Calculated properties

Q: What does rev-vdW-DF2//r2SCAN+rVV10 give for hexanethiol adsorbed on bare W(110) (1.13 nm² cell) (remark: this method missed its lab check on desorption)?
A: The adsorption energy for molecular (undissociated) adsorption, negative if favorable is -2.02 eV.

Task: estimate the HSE06 result for a C dangling bond (backed by three Si, a C adatom over a second-layer C) with added F near the interface of SiO2 on the polar faces of 4H-SiC (0.4 Å into the amorphous SiO2 from interface 1, the Si face (0001) of 4H-SiC against SiO2) (remark: one site in one model; the site was built around H, so may be tight; a lower structure may be missing; not checked against measurements).
Answer: passivation reaction energy referenced to F2 molecules, with the Fermi level at midgap of 4H-SiC (negative = exothermic) -3.07 eV and passivation reaction energy (negative if exothermic) from HF, releasing 1/2 H2 (Fermi level at mid-gap of 4H-SiC) -0.16 eV

Task: estimate the RPBE//rev-vdW-DF2 result for the reaction 13 CoSi2(s) + Co(acac)2(g) → 14 CoSi(s) + 2 SiO2(s) + 10 SiC(s) + 7 H2(g) (acac: acetylacetonate) (remark: this method missed its lab check, putting depositions too far uphill).
Answer: reaction energy without zero-point or thermal corrections -9.16 eV, Gibbs reaction energy at 200 °C, all gases at 1 bar each -12.75 eV, Gibbs reaction energy at 300 °C, all gases at 1 bar each -13.19 eV and Gibbs reaction energy at 400 °C, all gases at 1 bar each -13.63 eV

Task: estimate the r2SCAN+rVV10 result for atomic H adsorbed on GaN(10-10), with one OH on each top Ga and one H on each top N (coverage 1.01 per nm²) (remark: not checked against measurements; a self-trapped state could be lower; the gap nearly closes, so it's sensitive to the cell and method).
Answer: E_ads (negative for stable adsorption) -0.70 eV and adsorption energy relative to ½ H2 1.63 eV

Task: estimate the BEEF-vdW on rescaled rev-vdW-DF2 geometries result for atomic C on the Ni/Si-terminated NiSi(111) surface (axes b < a < c, 1.3 C atoms/nm², most stable site) (remark: the same calculation in rev-vdW-DF2 missed its lab check on pure metals).
Answer: ΔE_ads(C) vs. CH4(g) − 2 H2(g) (< 0 exothermic) 1.93 eV

Task: estimate the r2SCAN+rVV10 result for t-phase ZrO2 (P42/nmc) with 6.25% Er (cation-site basis) and 1.56% compensating O vacancies (O-site basis) (in-plane lattice fixed to the polar phase's (001) plane at -2% biaxial strain, most stable orientation of this phase, one Zr30Er2O63 special quasirandom structure) (remark: this method missed its lab check).
Answer: average clamped static dielectric constant 34.5, ε_⊥ at constant strain (4-fold axis in-plane) 43.5, smallest principal static relative permittivity, strain-clamped 20.7, middle principal static relative permittivity at fixed strain 38.5 and largest principal static dielectric constant at fixed strain 44.4

Q: What does rev-vdW-DF2 give for conversion of the ring species cyclo[CH(SiCl2)CHCHCHCH]* to cyclo[CH(SiCl)CHCHCHCH]* with release of Cl* onto Co/Si-terminated CoSi2(110)?
A: The length of the breaking Cl-Si bond in the transition state is 3.14 Å, the abs(ν_imag) at the TS, rigid slab is 26 cm-1, the net atomic Bader charges summed over the adsorbate in the transition state is -1.44 e and the ZPE correction to the forward barrier is -0.02 eV.

Task: estimate the RPBE//rev-vdW-DF2 result for the reaction Ti(N(CH3)2)2* → Ti(CH3NCH2)(N(CH3)2)* + H* on Si-terminated C49-TiSi2(021) (axes a < c < b) (remark: the barrier may be too low, as DFT didn't follow the whole path).
Answer: activation energy (E_a) relative to the adsorbed reactant state 1.09 eV

Q: What does r2SCAN+rVV10 give for layered hexagonal AlN doped with 8.33 cat% B, held flat (Al44B4N48 SQS supercell, one configuration, coherent with wurtzite (0001) at +2% biaxial strain) (remark: not checked against measurements)?
A: The unit-cell dimension a is 3.122 Å and the c lattice parameter is 4.431 Å.

Task: estimate the CCSD(T)//ωB97X-D3(BJ) result for the gas-phase dissociation Zn(MeCp) → Zn + MeCp (remark: not checked against measurements).
Answer: BDE at 0 K 0.86 eV

Q: What does PBE0-D3(BJ)//ωB97X-D3(BJ) give for gaseous RhCl(PF3) (name: chloro(trifluorophosphine)rhodium) (remark: not checked against measurements)?
A: The VDE of the anion is 3.28 eV.

Task: estimate the transition-state theory on HSE06-D3(BJ)//r2SCAN+rVV10 result for the reaction PH3(g) → PH2* + H* (dissociative adsorption; PH2 goes to the Si atom and H to the Ge atom) at the two atoms of one dimer (bare Si and bare Ge) on clean Si0.75Ge0.25(001)-(2×1) surface of a layer commensurate with the silicon lattice (−1.0% in-plane strain) (in-plane supercell area 2.36 nm²) (remark: r2SCAN+rVV10 missed its lab check on barriers; one random arrangement of the alloy).
Answer: log₁₀ of the first-order rate constant for reaction from the adsorbed state, in s⁻¹, at 1000 °C 8.9

Task: estimate the PBE0-D3(BJ) result for gaseous TiCl3(O2CH).
Answer: shortest Ti–Cl bond distance between the central atom and a ligand 2.169 Å, maximum centre–ligand Ti–Cl bond distance 2.183 Å, shortest Ti–O bond distance between the central atom and a ligand 2.014 Å, maximum centre–ligand Ti–O bond distance 2.129 Å, q_IAO of the central Ti 1.30 e and Bader charge of the central Ti atom 2.16 e

Q: What does r2SCAN+rVV10 give for tetragonal (P42/nmc) Hf0.5Zr0.5O2 with Ba on 3.12% of the cation sites and compensating vacancies on 1.56% of the O sites (clamped to the polar phase's (001) plane at +1% biaxial strain, in its own lowest orientation, one quasi-random Zr16Hf15BaO63 cell) (remark: the tetragonal cell is distorted, and is tetragonal only on average)?
A: The V per cation is 34.57 Å³ and the average in-plane normal stress, (σ_1 + σ_2)/2, tension positive is 3.8 GPa.

Q: What does r2SCAN+rVV10 give for a Zr atom (in C11H24N3Zr; bonded to 3 N and 5 C, and to O of the surface) of reacted ZrCp(NMe2)3 (turned into C11H24N3Zr (with H from the slab, on O)) on amorphous SiO2 with 4.1 OH per nm² (coverage 0.69 per nm²) (remark: one small patch, and a learned potential made the glass; the surface is metastable, as it has a lower form; other products may be lower)?
A: The Zr-N bond length (min) is 2.04 Å, the largest bond length d(Zr–N) is 2.58 Å, the Zr-C bond length (min) is 2.53 Å, the largest bond length d(Zr–C) is 2.60 Å, the r(Zr_ads–O_surf) is 2.15 Å and the vertical offset Δz from the highest non-H atom of the pre-adsorption surface is 1.9 Å.

Q: What does a collision-limit estimate on CCSD(T)//PBE0-D3(BJ) give for the gas-phase reaction SnH2F2 → SnHF2 + H (remark: not checked against measurements)?
A: The upper bound on log10(k∞/s⁻¹) at 200 °C is -17.3, the upper bound on log10(k∞/s⁻¹) at 300 °C is -11.3 and the upper bound on log10(k∞/s⁻¹) at 400 °C is -7.1.

Q: What does PBE0-D3(BJ) give for gaseous HfCl(OMe)3?
A: The total dipole moment is 3.51 D, the energy of the highest occupied molecular orbital is -7.99 eV, the calculated E_LUMO − E_HOMO is 7.58 eV, the ZPVE is 329.4 kJ mol⁻¹, the standard molar entropy S°_m(298 K) is 497 J/(mol K) and the ω of the strongest IR band (harmonic) is 1224 cm-1.

Task: estimate the DD-PBE0 on HSE06 geometries result for the Fe–In complex (Fe(i)–In(Si)) in Si (charge 0, spin 3/2, about C2v symmetry, nucleus: Si with 4 Si at 2.35 to 2.39 Å and 1 Fe at 2.81 Å, 2.81 Å from the atom with the most spin) (remark: the isotropic part lacks core polarization).
Answer: ²⁹Si isotropic hyperfine coupling constant -4.90 MHz and silicon-29 dipolar hyperfine coupling constant (A∥ − A_iso)/2 0.82 MHz

Task: estimate the r2SCAN+rVV10 result for adsorbed TiF4 on clean NiAl(110) (adsorbed as the whole molecule, 1.08 per square nanometre).
Answer: shortest Ti-Ni bond length between adsorbate and surface 2.24 Å, shortest F-Al bond length between adsorbate and surface 1.84 Å and maximum adsorption-induced Ti–F bond length change 0.250 Å

Task: estimate the r2SCAN with a full core hole result for an O atom (neighbours Ga at 1.86 Å (which has 4 O), Zn at 1.92 Å (3 O), Zn at 2.13 Å (4 O), In at 2.29 Å (6 O); 2.5 Å from the defect) at an O vacancy (charge +2; the missing O was bonded to 1 Ga and 3 Zn; nearest metals Zn at 2.2 Å, Ga at 2.5 Å, Zn at 2.6 Å, Zn at 2.7 Å and Zn at 3.4 Å) in amorphous In-Ga-Zn oxide (In:Ga:Zn = 1:3:6) (1 eV broadening, energy scale calibrated to ZnO's measured peak) (remark: not checked against measurements; a learned potential made the glass).
Answer: X-ray absorption cross-section σ at O K-edge peak 1 of 3 1.37 Mb, O K-edge absorption cross section at the 2nd of 3 peaks 0.68 Mb and oxygen K-edge X-ray absorption cross section at peak 3 of 3 0.49 Mb

Q: What does HSE06-D3(BJ)//r2SCAN+rVV10 give for the reaction O-H* + ZnEt2 → O-ZnEt* + C2H6 (first ligand exchange) on hydroxylated wz-ZnO(0001) with 5.6 bridging OH per nm² (in-plane supercell area 1.08 nm²) (remark: not checked against measurements; other bonds change too; the polar slab has an unscreened field)?
A: The reaction energy with both reactants and products at infinite separation is -1.48 eV and the E_des of the gaseous product is 0.41 eV.

Task: estimate the r2SCAN+rVV10 result for the reaction O-H* + Hf(MeCp)2Me(OMe) → O-Hf(MeCp)2Me* + MeOH (Hf(MeCp)2Me(OMe) = methoxo(methyl)bis(methylcyclopentadienyl)hafnium) on β-Si3N4(0001) surface terminated with 6.0 OH nm⁻² and 6.0 NH nm⁻² (in-plane cell area 1.50 nm²) (remark: not checked against measurements; the slab has a lower form).
Answer: ΔE_rxn (separated reactants → adsorbed products) -0.64 eV, reaction energy to the fully separated products, referenced to the separated reactants -0.45 eV, ΔE_r for non-interacting reactants going to non-interacting products, with the surface annealed -0.57 eV and product desorption energy 0.19 eV

Q: What does optB88-vdW//rev-vdW-DF2 give for the Si-terminated TiSi(210) slab with SiBrI adsorbed (bulk axes b < c < a) (remark: the same calculation in rev-vdW-DF2 missed its lab check)?
A: The formation energy referenced to gas-phase HBr, SiH4, HI and H2 is -3.00 eV.

Task: estimate the HSE06 on r2SCAN geometries result for an O atom (neighbours Zn at 1.98 Å (which has 4 O), In at 2.08 Å (5 O), In at 2.13 Å (4 O), Ga at 2.32 Å (4 O); 2.23 Å from the defect) at an O vacancy (charge 0; the missing O was bonded to 1 In, 2 Ga and 1 Zn; nearest metals Ga at 1.5 Å, Ga at 1.7 Å, Zn at 2.2 Å, In at 2.4 Å and Ga at 3.5 Å) in amorphous InGaZnO4 (remark: such values missed their lab check; a learned potential made the glass).
Answer: ¹⁷O quadrupolar coupling constant C_Q 4.39 MHz and quadrupolar asymmetry parameter η_Q 0.39

Task: estimate the ωB97X-D3(BJ) result for the transition state of the gas-phase protolysis Ir(Me-amd)(CO)2 + N2H4 → Ir(NH2NH)(CO)2 + HMe-amd (singlet path; HMe-amd: N,N'-dimethylacetamidine, Me-amd: N,N'-dimethylacetamidinate).
Answer: distance between the Ir and N atoms of the bond being broken 2.11 Å, Ir-N Mayer bond order (breaking bond) 0.48, distance between the H and N atoms of the bond being broken 1.29 Å, H-N Mayer bond order (breaking bond) 0.56, d(Ir–N) of the forming bond 2.09 Å and Mayer bond order of the developing iridium–nitrogen bond 0.63

Task: estimate the DD-RSH-CAM result for a Se atom occupying an O lattice site (SeO) in m-HfO2 (at the 4e position, surrounded by 3 hafnium and 1 oxygen atoms averaging 2.19 Å away) (remark: an unsure finite-size correction).
Answer: transition level ε(6+/4+) measured from the VBM 1.50 eV and transition level ε(6+/4+) measured down from the CBM 5.28 eV

Q: What does r2SCAN+rVV10//rev-vdW-DF2 give for the reaction Si2H6* + I* → SiH3SiH2* + HI* on Si-terminated Mo3Si(110) (remark: the same calculation in rev-vdW-DF2 missed its lab check; an adsorbate has partly split)?
A: The E_TS − E_IS, with the reactants adsorbed separately as the initial state is 1.57 eV.

Q: What does harmonic transition-state theory on RPBE//rev-vdW-DF2 give for the elementary step SiHF* + * → SiF* + H* on NbSi2(10-12) with Si termination (remark: the surface itself rearranges)?
A: The base-10 logarithm of the forward reaction rate constant in s⁻¹ at 200 °C is 13.0, the base-10 logarithm of the forward reaction rate constant in s⁻¹ at 300 °C is 13.1 and the base-10 logarithm of the forward reaction rate constant in s⁻¹ at 400 °C is 13.1.

Task: estimate the ωB97X-D3(BJ) result for gaseous IrH2F2⁺ (triplet, rearranged, cation of: difluorodihydridoiridium).
Answer: net atomic charge of iridium in the Hirshfeld scheme 0.72 e, least positive Hirshfeld charge at a single H center 0.07 e, highest Hirshfeld charge on any H atom 0.32 e, least positive Hirshfeld charge at a single F center -0.10 e, highest Hirshfeld charge on any F atom -0.01 e and Hirshfeld spin population on the Ir atom 1.76

Q: What does r2SCAN give for t-phase ZrO2 (P42/nmc) with 3.12% Sr (cation-site basis) and 1.56% compensating O vacancies (O-site basis) (in-plane lattice fixed to the polar phase's (111) plane at -2% biaxial strain, most stable orientation of this phase, one Zr31SrO63 special quasirandom structure) (remark: the same calculation in r2SCAN+rVV10 missed its lab check; the tetragonal cell has distorted in this method)?
A: The relative energy with respect to the ferroelectric Pca2_1 film is -4.8 meV per formula unit.

Task: estimate the PBE0-D3(BJ)//ωB97X-D3(BJ) result for the gas-phase DI process e⁻ + (CF3)2CO → 2e⁻ + CF3CO⁺ + CF3 (parent molecule: hexafluoroacetone).
Answer: E_th (thermochemical, 0 K) 12.05 eV

Q: What does optB86b-vdW give for the BN/In2Te3 heterobilayer with polar α-In2Se3-type In2Te3 (√3×√3 on 1×1 cells, rotated by 30°, the polar layer strained to fit, the polar layer's dipole away from BN, which lies on its sixfold side) (remark: not checked against measurements)?
A: The valence band maximum of BN relative to that of the polar layer is -0.651 eV and the E_VBM(BN) − E_vac(below the polar layer) is -5.422 eV.